First-principles data

Formula; Space group; System; Theory; Remark; Result
aqueous cleavage of the Si-O bond of Si(C2H5)(OH)2-OSiH3 (a cluster model of a low-k film or a silane's monolayer) by water (helped by H3PO4); -; 3 further explicit waters, etchant at 1 mol/L, associative path; r2SCAN-D4/SMD//B3LYP-D4; this method missed its lab check; "Gibbs energy of the reactant complex relative to the separated reactants (25 °C) 13.4 kJ/mol; Gibbs energy of the first transition state relative to the separated reactants (Si-O forms, 25 °C) 75.3 kJ/mol; Gibbs energy of the intermediate relative to the separated reactants (adduct, 25 °C) 69.9 kJ/mol; Gibbs energy of the second transition state relative to the separated reactants (Si-O breaks and 2 H transfers, 25 °C) 87.2 kJ/mol; Gibbs energy of the product complex relative to the separated reactants (25 °C) 32.8 kJ/mol"
amorphous In-Ga-Zn oxide (In:Ga:Zn = 3:1:2); -; "O atom (bonded to 1 In, 1 Ga and 1 Zn; 2.92 Å from the defect) at an O vacancy holding one H (charge +1; as H on metal; the missing O was bonded to 1 In and 3 Zn; nearest metals Zn at 2.0 Å, In at 2.1 Å, Zn at 2.4 Å, Zn at 2.5 Å and Zn at 3.4 Å)"; LAK on r2SCAN geometries; "such values missed their lab check; a learned potential made the glass"; quadrupole coupling C_Q of ¹⁷O 5.16 MHz
α-quartz SiO₂(0001) slab with a geminal hydroxyl coverage of 9.7 OH/nm²; -; ordered monolayer of the silanetriol C12H25F3O3Si (O-H* + R-Si(OH)3 → O-Si(OH)2R* + H2O, R = 12,12,12-trifluorododecyl), 3.25 molecules per nm², 2 per cell; rev-vdW-DF2; "not checked against measurements; the silanes aren't cross-linked"; "reaction energy per molecule (from the uncoated surface and the gas, negative if favourable) -1.42 eV; reaction energy per area (from the uncoated surface and the gas, negative if favourable) -4.6 eV/nm²"
dissociative electron ionisation of an isolated TiF₂(OH)₂ molecule giving neutral TiF(OH)₂, F⁺ and 2 outgoing electrons; -; -; B2GP-PLYP-D3(BJ)//ωB97X-D3(BJ); not checked against measurements; thermochemical threshold energy at 0 K 23.12 eV
an interstitial O2 molecule in amorphous In-Ga oxide (In:Ga = 3:1); -; at a site beside a void where it rests at charge 0 as a triplet O2 molecule, with O bonded to In at 2.57 Å, and O bonded to In at 2.47 Å, Fermi level at the conduction band minimum, against O2 gas; DD-PBE0; "a learned potential made the glass; not checked against measurements, and a related check on crystals missed; without dispersion; one site in one model"; "formation energy (charge 0) 1.70 eV; formation energy (charge -1) 0.62 eV; formation energy (charge -2) -0.22 eV"
bulk layered hexagonal (P63/mmc) AlN; -; -; r2SCAN+rVV10; not checked against measurements; "volume per cation 19.31 Å³; energy relative to the bulk wurtzite (P63mc) phase 211.8 meV per cation"
bare Mo(110) surface; -; "reaction HfCl4 → HfCl3* + Cl* at a full inhibitor layer of (dimethylamino)trimethylsilane (bound by SiMe3(NMe2) → SiC5H14N* + ½ H2; 2.0 per nm²), less one molecule per cell,, 1.54 nm² cell, gas at 10 Pa"; transition-state theory on rev-vdW-DF2//r2SCAN+rVV10; "not checked against measurements; the product can fall back, so it assumes a further step that takes 1 s; with estimated vibrations"; "log10 of the net rate per site in s⁻¹, ignoring competing reactions (150 °C) -0.4; log10 of the net rate per site in s⁻¹, ignoring competing reactions (250 °C) -0.3; log10 of the net rate per site in s⁻¹, ignoring competing reactions (350 °C) -0.2"
non-crystalline Hf₂Si₂O₅N₂; -; reaction Si-N + HF → Si-F + H-N of one molecule with one Si-N bond, at one 1.78 Å bond picked for a low transition state and for a low product, with the attacked Si bonded to 3 O and 1 N, and the leaving N to 3 Si at angles of 116° and 120° to the bond, in the product; r2SCAN+rVV10; "a learned potential made the glass; the molecule splits at another bond first"; "Bader charge of the attacked Si 3.27 e; Bader charge of the leaving N -2.03 e; Bader charge of the molecule's F -0.86 e; Bader charge of the transferred H 0.50 e"
amorphous InGaZnO₄ with a low mass density of 5.24 g cm⁻³; -; "In atom (bonded to 5 O; 3.33 Å from the defect) at interstitial H (charge -1; as H on metal; nearest metals Zn at 1.8 Å, In at 1.9 Å, Zn at 2.7 Å, Ga at 2.7 Å and In at 2.8 Å)"; LAK on r2SCAN geometries; "such values missed their lab check, which had only other elements; a learned potential made the glass; usually not the lowest form at this charge; includes a lasting rearrangement of the glass"; quadrupole coupling C_Q of ¹¹⁵In -230 MHz
amorphous HfO₂ surface with OH at an areal density of 6.7 nm⁻²; -; "surface O atom (bonded to 2 Hf, and to Al of the adsorbate; 1.6 Å below the adsorbate-free surface's top heavy atom) beside intact adsorbed AlCl3, coverage 0.84 per nm²"; r2SCAN ΔSCF on r2SCAN+rVV10 geometries; "its lab check passed, but had no case like this; one small patch, and a learned potential made the glass; a bond of the surface opens"; "core-level O 1s binding energy (from the vacuum level of the adsorbate-free surface, calibrated to one measured line) 535.27 eV; core-level O 1s binding-energy shift (relative to the substrate's own line) 0.92 eV; initial-state part of the O 1s shift (relative to the substrate's own line) 0.49 eV; final-state (screening) part of the O 1s shift (relative to the substrate's own line) 0.43 eV"
amorphous Ta2O5 with 4.7 OH per nm²; -; reaction O-H* + Ta(NMe2)5 → O-Ta(NMe2)4* + HNMe2 (first ligand exchange), 1.27 nm² cell; r2SCAN+rVV10; one patch of a glass that a learned potential made; "zero-point correction to the adsorption energy before reaction 0.01 eV; zero-point correction to the reaction energy (from the separated reactants to the separated products) 0.03 eV"
gas-phase reaction Ti(CH3)2Cp2 → Ti(CH3)Cp2 + CH3; -; -; rev-vdW-DF2//PBE0-D3(BJ); -; reaction enthalpy at 298 K 198.3 kJ/mol
isolated neutral Cr–Pd atom pair; -; lowest electronic state found, relative to the separate atoms; scalar-relativistic ωB97M-V; not checked against measurements; "interaction energy (0.6 Å apart) 1001.4 eV; interaction energy (0.7 Å apart) 549.5 eV; interaction energy (0.8 Å apart) 314.9 eV; interaction energy (0.9 Å apart) 188.1 eV; interaction energy (1 Å apart) 115.6 eV; interaction energy (1.1 Å apart) 71.72 eV"
RuO₄ adsorbed on the Ru (10-11) facet; -; -; rev-vdW-DF2; some starts fell apart, so it may be short-lived; "zero-point energy change on adsorption -0.03 eV; net Bader charge on the adsorbate -2.25 e; work function change on adsorption (one adsorbate per 0.93 nm²) 0.29 eV; highest harmonic wavenumber of the adsorbate 586 cm-1"
the reaction Ta(NH)Cl5* → Ta(NH)Cl4* + Cl* on N-terminated ε-TaN(10-11); -; -; harmonic transition-state theory on r2SCAN+rVV10//rev-vdW-DF2; the same calculation in rev-vdW-DF2 missed its lab check on barriers; "log10 of the forward rate constant in s⁻¹ (200 °C) 12.0; log10 of the forward rate constant in s⁻¹ (300 °C) 12.1; log10 of the forward rate constant in s⁻¹ (400 °C) 12.1"
CCO* dissociation to C2* + O* at the (111) surface of iridium; -; -; harmonic transition-state theory on optB88-vdW//rev-vdW-DF2; the same calculation in rev-vdW-DF2 missed its lab check on barriers; "log10 of the forward rate constant in s⁻¹ (200 °C) -21.7; log10 of the forward rate constant in s⁻¹ (300 °C) -15.8; log10 of the forward rate constant in s⁻¹ (400 °C) -11.7; log10 of the backward rate constant in s⁻¹ (300 °C, per site at unit coverages) -1.8"
Si; -; boron–platinum defect pair (B_Si–Pt_Si), charge 0, spin 1/2, about C3v symmetry, nucleus: Si with 1 B at 2.07 Å and 3 Si at 2.38 to 2.40 Å, 2.07 Å from the atom with the most spin, mean of 3 alike; HSE06 hybrid DFT; "rough, as it's sensitive to the k-mesh; the isotropic part lacks core polarization"; "isotropic ²⁹Si hyperfine coupling a 14.6 MHz; axial ²⁹Si hyperfine coupling b (A∥ = a + 2b) 0.64 MHz"
tetragonal (P42/nmc) HfO2 with Eu on 12.5% of the cation sites and compensating vacancies on 3.12% of the O sites; -; stress-free, one quasi-random Hf28Eu4O62 cell; DFT (PBEsol); "not checked against measurements; the tetragonal cell is distorted, and is tetragonal only on average"; "shortest edge of the pseudocubic cell 5.118 Å; middle edge of the pseudocubic cell 5.118 Å; longest edge of the pseudocubic cell 5.137 Å"
β-Ga₂O₃; C2/m; nitrogen interstitial defect (Nᵢ), charge +1, spin 1, about Cs symmetry, nucleus: Ga with 5 O at 1.91 to 2.09 Å and 1 N at 2.04 Å, 2.04 Å from the atom with the most spin, mean of 2 alike; r2SCAN on HSE06 geometries; "the isotropic part lacks core polarization; in a test radical the isotropic part was over 25% off the all-electron value"; "isotropic ⁶⁹Ga hyperfine coupling a 77.2 MHz; axial ⁶⁹Ga hyperfine coupling b (A∥ = a + 2b) 9.63 MHz"
clean GaAs(001)-β2(2×4); -; reaction SiH4(g) → SiH3* + H* (dissociative adsorption) at the two atoms of one dimer (bare As and bare As), the dimer is a top one, 2.55 nm² cell; r2SCAN+rVV10; "this method missed its lab check on barriers; a lower path may exist"; "activation barrier (from the adsorbed state) 2.11 eV; transition-state energy (relative to the separated reactants) 1.76 eV; reverse barrier 1.17 eV; overall barrier (largest rise from any state to a later one) 2.11 eV"
wurtzite BeO; -; molybdenum interstitial defect (Moᵢ); DD-RSH-CAM; the guest may have taken a host atom's site; "distance from the Mo atom to its nearest neighbour, O (charge +6) 1.70 Å; distance from the Mo atom to its nearest neighbour, O (charge +5) 1.68 Å; distance from the Mo atom to its nearest neighbour, O (charge +4) 1.83 Å"
CuAl2; I4/mcm; Mg migration by the vacancy mechanism, on Al's site, paired with a vacancy of Al, rich limits set by the pure elements or spontaneous vacancies, ignoring other compounds; r2SCAN meta-GGA; "this method missed its lab check; an upper bound; diffusion in real samples may be far faster"; "activation energy of diffusion with equilibrium vacancies (Cu-rich) 1.61 eV; activation energy of diffusion with equilibrium vacancies (Al-rich) 1.85 eV"
gaseous Si(SiH3); -; name: (silyl)silicon; ωB97M-V//ωB97X-D3(BJ); -; "Si 3p share of the orbital emptied by vertical ionization 90 %; H 1s share of the orbital emptied by vertical ionization 6 %; root-mean-square radius of the orbital emptied by vertical ionization 1.7 Å"
Bi₂Zr; Pnnm; r2SCAN structure, axes c < a < b; HSE06 hybrid DFT; without dispersion, so weakly bound layers or chains may lie too far apart; "product ρλ of resistivity and mean free path (constant mean free path, along a) 145 ×10⁻¹⁶ Ω m²; product ρλ of resistivity and mean free path (constant mean free path, along b) 65.1 ×10⁻¹⁶ Ω m²; product ρλ of resistivity and mean free path (constant mean free path, along c) 82.7 ×10⁻¹⁶ Ω m²; product ρλ of resistivity and mean free path (constant mean free path, from the conductivity's mean over directions) 87.4 ×10⁻¹⁶ Ω m²"